DFT-r2SCAN predicts that Ta2GaC MAX phase [P63/mmc] (-2% biaxial strain in the (0001) plane) has a computed energy gap of 0.00 eV.

HSE06+D3(BJ) predicts that C2H6N10S2 [P-1, no. 2] (under 6 GPa) has a computed energy gap of 2.90 eV.

vdW-DF-C09 gives WPd7 [I4/mmm, no. 139] a computed energy gap of 0.00 eV.

DFT-HSE06 predicts that RaO [P6_3/mmc, no. 194] has a computed energy gap of 3.34 eV.